Task: estimate the rev-vdW-DF2 result for adsorbed SiHCl3 on Si-terminated NbSi2(10-12) carrying 6.5 pre-adsorbed Br per nm² (1.53 nm² cell) (remark: the surface itself rearranges).
Answer: d_max(Cl-Si) within the adsorbate 2.05 Å and r(Si–H) within the adsorbate 1.47 Å